Simulation summary

- Cu3Ti3NbO12 in R-3: r²SCAN electric field gradient (EFG) Vzz at copper nuclei -14.5 ×10²¹ V/m², asymmetry parameter η of the Cu EFG tensor 0.01, absolute value of eQV_zz/h at the copper nucleus 77.1 MHz, highest-frequency Cu NQR line 38.5 MHz, electric field gradient (EFG) Vzz at titanium nuclei 3.70 ×10²¹ V/m², asymmetry parameter η of the Ti EFG tensor 0.57
- AlPt4Sc5 in P4/mmm: r²SCAN ρλ product along the least favorable axis 14.1 ×10⁻¹⁶ Ω m²